Computed values

* Zr₂CAs (space group P6₃/mmc): r²SCAN elastic stiffness C11 275 GPa, elastic stiffness C12 96.9 GPa, elastic stiffness C13 117 GPa, elastic stiffness C33 324 GPa, elastic stiffness C44 140 GPa